Simulation summary

Within PBEsol on HSE06 geometries, a defect pair of Sn substituting for Si and interstitial O in α-quartz SiO2 (q = +1, S = 1/2, approximately C1 symmetry) is found to have a sum of O atomic spin populations of 1.00 electrons, a sum of Si atomic spin populations of 0.00 electrons and a sum of Sn atomic spin populations of 0.00 electrons.

Within DD-RSH-CAM, Na substituting for Ge in rutile GeO2 (remark: the host's gap may be too wide) is found to have a (−/2−) CTL above the VBM of 2.41 eV, a (−/2−) CTL below the CBM of 2.83 eV, a (2−/3−) CTL above the VBM of 2.67 eV and a (2−/3−) CTL below the CBM of 2.57 eV.

Within PBE0-D3(BJ), the gas-phase reaction AlF3(CO) → AlF3 + CO is found to have a d_reactant(Al-C), leaving ligand of 2.190 Å, a total Wiberg-Mayer bond index to the leaving ligand of 0.43, an inverse compliance constant of the breaking bond of 68 N/m, a QTAIM charge of the leaving ligand in the reactant of 0.03 e and an electronic dissociation energy to frozen fragments of 80 kJ mol⁻¹.

Within harmonic transition-state theory on optB88-vdW//rev-vdW-DF2, the reaction Co(EtCp)2* → Co(cyclo[C(CHCH3)CHCHCHCH])(EtCp)* + H* on Al/Co-terminated CoAl(110) precovered with 1.9 CH3CH(CH2)CH3 per nm² (1.6 nm² cell) (remark: the same calculation in rev-vdW-DF2 missed its lab check on clean surfaces' barriers; the program warned about an electronic state; may be too fast, as any rise to the separated fragments isn't counted) is found to have a decadic logarithm of the forward rate coefficient in s⁻¹ at 200 °C of 4.9, a decadic logarithm of the forward rate coefficient in s⁻¹ at 300 °C of 6.4 and a decadic logarithm of the forward rate coefficient in s⁻¹ at 400 °C of 7.4.

CH3C(CH2)CH3 adsorbed on the Ru (0001) facet was studied in detailed balance with unit sticking on r2SCAN+rVV10//rev-vdW-DF2 (remark: the same calculation in rev-vdW-DF2 missed its lab check on binding energies), where its log10 k_des (s⁻¹) at 200 °C equals -1.7, its log10 k_des (s⁻¹) at 300 °C equals 1.7 and its log10 k_des (s⁻¹) at 400 °C equals 4.0.

A surface O atom (bonded to H and Zn, and to Sn of the adsorbate; donating an H bond to O; 0.5 Å above the adsorbate-free surface's top heavy atom) beside the adsorbed product of the step O-H* + Sn(NMe2)4 → O-Sn(NMe2)3* + HNMe2 on hydroxylated wurtzite ZnO(0001), with 5.6 bridging OH per nm² (coverage 0.92 per nm²) was studied in r2SCAN on r2SCAN+rVV10 geometries (remark: the slab has an unscreened polarization field; the product may have lower forms), where its ground-state Bader charge of O equals -1.33 e and its Bader atomic charge q(O) in the core-hole final state, hole charge counted equals -0.85 e.

Within r2SCAN+rVV10, the band of the bend of CH bonded to two C (mixed with the C-C stretch of CH bonded to two C; bend of OH bonded to two Al and Hf; the 2nd highest in wavenumber of 7 such; one mode per cell) at the reacting site after the step O-H* + Hf(MeCp)2Me(OMe) → O-Hf(MeCp)2(OMe)* + CH4 on OH-terminated α-Al2O3(0001) with 15.3 bridging OH nm⁻² (cell area 1.4 nm²) (remark: such values missed their lab check in r2SCAN+rVV10; the product may have lower forms) is found to have a harmonic frequency of 1140 cm⁻¹.

An In atom (with a share of the trapped electrons; neighbours O at 2.11, 2.21, 2.23 and 2.35 Å; nearest metal Zn at 2.58 Å; 2.5 Å from the defect) at interstitial H (charge -1; as a hydroxyl; nearest metals In at 2.5 Å, In at 2.5 Å, In at 2.7 Å, Zn at 2.8 Å and Zn at 2.8 Å) in amorphous InGaZnO4 generated with a cooling rate of 3 K/ps was studied in LAK on r2SCAN geometries (remark: such values missed their lab check, which had only other elements; a learned potential made the glass; it may ionize in a larger cell; metals trap two of the electrons, and in HSE06 such forms are almost never as stable as charge +1; includes a lasting rearrangement of the glass), where its ¹¹⁵In C_Q equals -333 MHz and its asymmetry parameter η of the electric field gradient tensor equals 0.57.

the gas-phase dissociative ionization e⁻ + GeCl2(OMe2) → GeCl2 + Me2O⁺ + 2 e⁻ was studied in r2SCAN-D4//ωB97X-D3(BJ) (remark: not checked against measurements), where its thermochemical onset at 0 K equals 10.15 eV.

Within LAK on r2SCAN geometries, an O atom (bonded to 3 Ga; 3.93 Å from the defect) at an O vacancy holding two H (charge +2; as one H on metal and a hydroxyl; the missing O was bonded to 2 Ga and 2 Zn; nearest metals Ga at 1.8 Å, Zn at 2.2 Å, Ga at 2.3 Å, Zn at 2.5 Å and Ga at 3.2 Å) in amorphous Ga-Zn oxide (Ga:Zn = 5:1) (remark: such values missed their lab check; a learned potential made the glass) is found to have a NQCC C_Q for ¹⁷O of 4.05 MHz.

the 180° domain wall on (10-10) in R3c LiTaO3 (180° X wall, εxx = εyy = -2%, z ∥ polar axis) was studied in r²SCAN, where its 2ξ from tanh fit of the wall profile equals 1.9 Å.

A freestanding 0.68-nm-thick (110)-oriented thin film of cubic Ir (Fm-3m) (5 monolayers) was studied in RPBE on rescaled r2SCAN geometries (remark: not checked against measurements), where its excess energy with respect to bulk at 0 K equals 0.692 eV per atom and its energy relative to bulk, normalised to the nominal surface area (T = 0 K) equals 2.59 J/m^2.

gaseous SiF3(OCH2CF3) (name: trifluoro(2,2,2-trifluoroethoxy)silane) was studied in ωB97M-V//ωB97X-D3(BJ) (remark: not checked against measurements; the ion is at best metastable), where its adiabatic electron affinity (EA_a) equals -0.25 eV and its anion vertical detachment energy equals 2.39 eV.

Within PBEsol (partly with r2SCAN force constants) + T-matrix and Boltzmann transport, B substituting for Be in wurtzite BeO (P6_3mc) (q = +1, without phonon-carrier scattering, orientational average) (remark: the same calculation in r2SCAN missed its lab check on dopants that give free carriers; the defect's scattering is probably a little low) is found to have a lattice thermal conductivity (LTC) with 1 × 10^17 defects/cm^3 at T = 300 K of 371 W m⁻¹ K⁻¹, a lattice component of the thermal conductivity at 300 K with 1 × 10¹⁸ defects per cm³ of 369 W m⁻¹ K⁻¹, a lattice thermal conductivity κl (300 K, 1e19 defects/cm³) of 354 W m⁻¹ K⁻¹, a kph (300 K, defect conc. 1e20 cm⁻³) of 273 W m⁻¹ K⁻¹ and a 300 K lattice thermal conductivity at a defect density of 1E21 cm-3 of 148 W m⁻¹ K⁻¹.

Within ωB97M-V//r2SCAN+rVV10, the reaction Mg* + 2 Cl* + TMEDA(g) → Mg vacancy + MgCl2(TMEDA)(g) (TMEDA = tetramethylethylenediamine) at a top Mg atom (originally bonded to 5 Cl) on MgCl2(10-14) slab (1.56 nm² surface cell) (remark: not checked against measurements) is found to have an overall reaction energy per atom removed of 0.99 eV.

the reaction Ti(N(CH3)2)2Cl* + AlH(CH3)2Cl* → Ti(N(CH3)2)2(CH3)Cl* + AlH(CH3)Cl* on Al-terminated Al3Ti(110) was studied in harmonic transition-state theory on RPBE//rev-vdW-DF2, where its 200 °C forward rate constant per site at unit coverages, log10(k/s⁻¹) equals -1.2, its 300 °C forward rate constant per site at unit coverages, log10(k/s⁻¹) equals 0.9, its 400 °C forward rate constant per site at unit coverages, log10(k/s⁻¹) equals 2.5 and its log10 of the reverse reaction rate per site in s⁻¹ at unit coverages and 300 °C equals 4.6.

Gd substituting for Sn in rutile SnO2 was studied in DD-RSH-CAM (remark: a lower state may be missing; the carriers may be the host's own; a charge may not be stable; a further charge may be stable; this method missed its lab check), where its most positive thermodynamically stable charge state equals 1 e.

Ge on Si's site next to O on C's site in 4H-SiC (P63mc) (4H polytype, charge +2, C3v symmetry) was studied in RPBE at r2SCAN's lattice, where its average O–Si bond length over 3 bonds to the defect O equals 1.945 Å.

Within HSE06 ΔSCF on r2SCAN geometries, an O atom (neighbours Ga at 1.84 Å (which has 4 O), Zn at 1.88 Å (4 O), In at 2.13 Å (5 O); 3.94 Å from the defect) at interstitial H (charge -1; as H on metal; nearest metals Zn at 1.7 Å, Ga at 1.7 Å, Ga at 3.1 Å, Ga at 3.4 Å and Zn at 3.5 Å) in amorphous indium gallium zinc oxide with an atomic ratio of In:Ga:Zn = 2:2:1 (remark: not checked against measurements; a learned potential made the glass; usually not the lowest form at this charge; without the cell's charged background, about 0.2 eV higher per unit of positive charge) is found to have an O 1s BE shift vs. mean O BE of the defect-free film of -0.18 eV.

Within DD-RSH-CAM, an interstitial Pt atom in periclase (MgO) (remark: a lower state may be missing; a further charge may be stable; this method missed its lab check) is found to have a lowest stable defect charge state of 0.00 e.

the gas-phase reaction Ru(EtCp)2 → Ru(EtCp) + EtCp was studied in r2SCAN+rVV10//PBE0-D3(BJ) (remark: not checked against measurements), where its reaction enthalpy ΔrH at T = 298 K equals 576.4 kJ mol⁻¹.

Within r²SCAN, Cl-for-Si substitution at the Ti(0001)/Si-terminated CoSi2(111) CSL interface (area per solute 0.86 nm², surface cell ratio 7:12, relative rotation 10.9°, residual Ti strain -2.2% / -2.2%) (remark: not checked against measurements; an idealized interface, with no sites tried inside the Ti; the partner has distorted; the fracture surfaces are metastable; the host has moments that may be an artifact; the interface was relaxed in a higher electronic state; the conductor would break within itself first) is found to have a surface segregation energy of a substitutional solute from bulk CoSi2 onto the CoSi2 fracture surface (< 0 when bound) of -3.62 eV.

Interstitial Co diffusion in monoclinic ZrHfO4 (Pc) (an ordered alloy, path: the lowest for long-range travel along one line, charge 0) was studied in PBEsol (remark: a rival form or path lies close; the supercell may bias an open shell's anisotropy; not checked against measurements), where its lowest principal value of the elastic dipole difference, saddle point minus orientation-averaged ground state (positive = expansive) equals 2.3 eV, its middle eigenvalue of ΔP = P_saddle − ⟨P_ground state⟩, with ⟨ ⟩ the average over orientations (positive for lattice expansion) equals 5.2 eV and its max. principal value of the migration dipole tensor, transition state minus orientational average of the ground state (> 0 for expansion) equals 11.6 eV.

SiH2I2 adsorbed on a full inhibitor layer of butanethiol (bound by BuSH → C4H9* + S* + ½ H2; 2.7 per nm²) on clean tungsten (110) surface (1.48 nm² supercell) was studied in transition-state theory on rev-vdW-DF2//r2SCAN+rVV10 (remark: not checked against measurements; with estimated vibrations), where its 250 °C rate constant for desorption as the intact molecule, as log10(k/s⁻¹) equals 12.9.